A Zn atom (bonded to 5 O at 1.92 to 2.33 Å) in a-InGaZnO4 at a low density of 5.53 g/cm³ (defect-free, quenched sample 2) was studied in HSE06 on r²SCAN geometries (remark: such values missed their lab check; a learned potential made the glass), where its ⁶⁷Zn NMR quadrupolar coupling parameter C_Q equals 18.1 MHz.